First-principles data

crystal & system & theory & remark & q_Bader(K) at the lowest-barrier saddle point [e] & V_Bader(K) at the lowest-barrier saddle point [Å3] & m_K at the transition state (TS) of the lowest-barrier hop [Bohr magnetons] & K nearest-neighbor distance in the transition state of the easiest hop [Å] \\
\hline
an extra K atom in amorphous W64B20N16 & relaxed from the largest voids, mean over sites & r2SCAN & a learned potential made the glass & 0.55 & 13.0 & 0 & 2.35 \\